First-principles data

HfCdN2 (P3m1); LDA+SOC; directional harmonic mean hole mass ⟨1/m_h*⟩⁻¹: 0.352 m₀
PdSe2 (palladium diselenide) (P21/c); PBEsol+DMFT; largest persistent d-electron local moment in the paramagnet: 0.034 μ_B; maximum short-time (τ = 0) d-shell moment: 0.850 μ_B; quasiparticle mass enhancement factor m*/m_b: 1.051
AlGa2In2As5 (Imm2); PET-OMAD-S+D3(BJ) (machine-learned potential) (remark: without LO-TO splitting); maximum zone-center phonon frequency (no LO-TO splitting): 359 cm^-1
RhTi3 (Fm-3m); HSE06 (remark: not the ground state; doubtful: the cells may be in different spin or electronic states, so their differences needn't come from the stated change); DOS within ~0.2 eV of E_F: 0.312 states/eV per atom
Na5KH4F2 (Cm); WC (remark: doubtful: it includes the strain energy of another functional's geometry); energy of mixing ΔE_mix (reference states: K3H2F and Na3H2F, both in space group P-3m1): 19.57 meV per atom
MoPd3Se5 (R3); PBEsol; V/N: 18 Å^3/atom
In2LuBa (P4/mmm); vdW-DF-cx (remark: doubtful: it includes the strain energy of another functional's geometry); enthalpy of formation: -0.5 eV/atom
ZnInZr2 (P4/mmm); r2SCAN; ρ(300 K): 57 uOhm cm